Ge2PtSe3S3 [Cm] by rSCAN (remark: doubtful: it includes the strain energy of another functional's geometry) => alloy formation enthalpy from the C2/m parent compounds Ge2PtS6 and Ge2PtSe6 14.86 meV atom⁻¹
CuNiRu [P3m1, #156] by RPA@PBEsol (remark: doubtful: it includes the strain energy of another functional's geometry) => ΔEf 0.17 eV atom⁻¹
Al2NiRh [P3m1, #156] by PBEsol => theoretical E_gap 0.00 eV
ordered InAl0.5Ga0.5O3 [Cm, #8] by DD-r2SCANH => theoretical E_gap 5.02 eV